intermediate in the aqueous oxidation of the Si-Sn bond of SiH2(OH)-SnH3 (a cluster model of SiGeSn) by peracetic acid, 3 further explicit waters, etchant at 1 mol/L, multistep oxidation; at this point: adduct / B3LYP-D4/C-PCM / Si-Sn bond distance (bond to the leaving group): 2.622 angstrom
third transition state in the aqueous oxidation of the Si-Sn bond of Si(OH)3-SnH3 (a cluster model of SiGeSn) by H2O2, 3 further explicit waters, etchant at 1 mol/L, multistep oxidation; at this point: Sn-O forms, O-O breaks and H transfer / B3LYP-D4/C-PCM / Si-Sn bond distance (bond to the leaving group): 4.480 angstrom / magnitude of the imaginary vibrational frequency: 465 cm-1
second intermediate in the aqueous oxidation of the Si-Sn bond of SiF3-SnH3 (a cluster model of SiGeSn) by HO2⁻, 3 further explicit waters, etchant at 1 mol/L, multistep oxidation; at this point: with the bond broken and a new group on the center / B3LYP-D4/C-PCM / Si-Sn bond distance (bond to the leaving group): 4.604 angstrom / silicon–oxygen distance in the new bond: 1.575 angstrom / angle between the newly formed bond and the leaving-group bond: 92 deg
first intermediate on the reaction path for Si–Sn cleavage by HF2⁻(aq) in SiGeSn modeled as the SiF3-SnH3 cluster, 3 further explicit waters, etchant at 1 mol/L, associative path; at this point: adduct / B3LYP-D4/C-PCM / Si-Sn bond distance (bond to the leaving group): 2.583 angstrom
first intermediate in the aqueous oxidation of the Si-Sn bond of Si(OH)3-SnH3 (a cluster model of SiGeSn) by H2O2, 3 further explicit waters, etchant at 1 mol/L, multistep oxidation; at this point: adduct / B3LYP-D4/C-PCM / Si-Sn bond distance (bond to the leaving group): 2.587 angstrom